Calculated properties

| Formula | Space group | System | Functional | Remark | Result |
|---|---|---|---|---|---|
| extra F atom at an interstitial site near the amorphous Al2O3/amorphous InGaZnO4 interface | - | distance to interface 1 = 0.2 Å, in a-Al2O3, CN(Al) = 2 at q = +1, CN(Al) = 3 at q = -1 | DFT (r2SCAN) | one site in one model; shallow levels aren't counted; includes a wider rearrangement of the stack; the defect moves or rebonds away from this site | most stable defect charge state with the Fermi energy at the amorphous InGaZnO4 valence-band edge 1 e; stable charge state at the CBM of amorphous InGaZnO4 -1 e |
| amorphous In-Zn oxide (In:Zn = 1:1) | - | In atom (with a share of the trapped electrons; neighbours O at 2.13, 2.16 and 2.22 Å; nearest metal In at 3.09 Å; 1.66 Å from the defect) at an O vacancy (charge 0; the missing O was bonded to 2 In and 2 Zn; nearest metals In at 1.7 Å, In at 2.0 Å, Zn at 2.1 Å, Zn at 2.5 Å and In at 3.6 Å) | LAK on r2SCAN geometries | such values missed their lab check, which had only other elements; a learned potential made the glass; the sign means little, as η is near 1 | indium-115 quadrupolar coupling C_Q -204 MHz; asymmetry parameter η of the electric field gradient tensor 0.84 |
| HfSiO4 | I41/amd | Co on Hf's site, charge -3, spin 1, about C2v symmetry, nucleus: O with 1 Si at 1.63 Å and 2 Hf at 2.05 to 2.38 Å, 4.57 Å from the atom with the most spin, mean of 2 alike | hybrid DFT (HSE06) | - | isotropic ¹⁷O hyperfine constant A_iso -1.34 MHz; A_dip(¹⁷O) (A∥ = A_iso + 2A_dip) -0.20 MHz; nuclear quadrupole coupling constant of ¹⁷O -2.92 MHz; ηQ 0.53; N↑ − N↓ in the atom's Voronoi cell 0.001 electrons; p-projected spin magnetization within the atom's PAW sphere 0.001 electrons |
| Pb2ZrTiO6 | R3m, #160 | point defect Cu_i | hybrid DFT (HSE06) | a lower state may be missing; this method missed its lab check on levels | zero-phonon line (ZPL) for hole capture at q = +1 1.96 eV; reorganisation energy λ for hole capture by a centre of charge +1 1.22 eV; average vibrational quantum for hole capture by a center of charge +1 48 meV; classical barrier for nonradiative hole capture in charge state +1 0.11 eV; Eem (radiative h⁺ capture, initial charge +1) 0.75 eV; luminescence band width at 300 K for capture of a hole by the defect with charge +1 0.67 eV |
| a-InGaZnO4 at a low density of 5.24 g/cm³ | - | O atom (neighbours Ga at 1.81 Å (which has 4 O), Zn at 2.01 Å (4 O), In at 2.08 Å (5 O)), quenched structure 8, no defects, broadening of 1 eV, energy axis shifted so the ZnO peak matches experiment | r2SCAN with half a core hole | such values missed their lab check; a learned potential made the glass | oxygen K-edge XAS onset (0.25 Mb cross-section threshold) 531.70 eV; O K-edge XAS intensity-weighted average energy (IWAE, 528–548 eV) 538.92 eV; O K-edge NEXAFS peak position (1st of 5) 534.6 eV; O K-edge NEXAFS peak energy (2nd peak out of 5) 536.6 eV; position of the 3rd of 5 oxygen K-edge X-ray absorption peaks 538.1 eV; E_peak (O K-edge XAS, peak 4 of 5) 542.2 eV |
| bare Ta(110) | - | C atom (bonded to 2 C and N, and to Ta of the surface) of intact adsorbed aniline, coverage 0.81 per nm² | r2SCAN on r2SCAN+rVV10 geometries | - | ground-state Bader charge of C 0.17 e; final-state Bader charge of C, including the core-hole charge -0.90 e; increase in the adsorbate's Bader electron population with the core hole (an overestimate of the charge transfer) 0.89 |
| Al on Ga's site with added H near the interface of amorphous Al2O3 on β-Ga2O3(-201) | - | distance into β-Ga2O3 from interface 1: 7.0 Å | hybrid DFT (HSE06) | one site in one model; its depth differs with its charge; not checked against measurements | binding energy (positive if bound) relative to interstitial H 4.3 Å into the β-Ga2O3 (Fermi level at the VBM of β-Ga2O3) 0.02 eV; binding energy (positive if bound) relative to interstitial H 4.3 Å into the β-Ga2O3 (Fermi level at mid-gap of β-Ga2O3) 0.02 eV; binding energy (positive if bound) relative to interstitial H 4.3 Å into the β-Ga2O3 (Fermi level at the CBM of β-Ga2O3) 0.02 eV |
| bare β-Ga2O3(010) | - | ordered monolayer of the phosphonic acid C8H19O3P (R-PO(OH)2 → RPO3H* + H*, R = octyl, H* on a surface anion), surface density 1.46 molecules per nm², 1 in each cell | rev-vdW-DF2 | this kind of calculation missed its lab check; such changes were mostly too negative; protons moved, so the layer isn't quite the equation's product | Φ_coated − Φ_uncoated (step in E_vac at zero band bending) -0.68 eV |
| short-circuited TiN(111)/ZnO(0001)/TiN(111) capacitor with a wurtzite film and Ti-terminated electrodes | - | thickness 8 cation planes, NaCl-type TiN strained to the film, monodomain | r2SCAN+rVV10 | not checked against measurements; an interface reacted; sensitive to the k-mesh; carriers spilled into the film in r2SCAN+rVV10, so barriers and fields reflect a pinned band edge, not the interface | D-field in the middle of the film 87.7 μC/cm2 |
| a shorted capacitor of wurtzite Al0.67Sc0.33N (0001) between Ti-ended TiN(111) electrodes | - | 8 cation planes thick, ordered alloy with zigzag chains of the rarer cation, rock-salt TiN strained to fit the film, single domain, with 1/3 O added for each outermost cation at its top interface, polarized toward the top interface | RPBE on r2SCAN+rVV10 geometries | not checked against measurements; the electrode is strained by up to 5.6% | change in electron barrier height at the top interface relative to the stoichiometric interface -0.21 eV |
| aqueous Zn–Se oxidation reaction between Br2 and the Zn(OH)(H2O)2–SeH molecular cluster model of ZnSe | - | 3 addl. explicit H2O, 1 M etchant, alt. path (not lowest found), stepwise oxidation | LC-ωPBE-D3(BJ)/SMD//B3LYP-D4 | this method missed its lab check; rough, as a constrained structure stands in for a saddle; the vibrations don't confirm a saddle; the metal has fewer neighbors than in many solids, so may react far more easily than its film; the metal may hold too few waters; ωB97M-V's barriers on metals are below measured ones | Gibbs energy of activation at 25 °C taken as the largest increase from the reactants or any preceding minimum 12.3 kJ/mol |
| amorphous In-Ga-Zn-O (In:Ga:Zn = 3:2:1) | - | Zn atom (neighbours O at 1.95, 1.98, 2.16 and 2.28 Å; H at 1.77 Å; nearest metal In at 3.10 Å; 1.77 Å from the defect) at interstitial H (charge -1; as H on metal; nearest metals Zn at 1.8 Å, In at 1.8 Å, In at 2.7 Å, Zn at 3.3 Å and Zn at 3.3 Å) | HSE06 ΔSCF on r2SCAN geometries | not checked against measurements; a learned potential made the glass; usually not the lowest form at this charge; without the cell's charged background, about 0.2 eV higher per unit of positive charge | ΔBE(Zn 2p) relative to the Zn mean in the defect-free film -0.26 eV |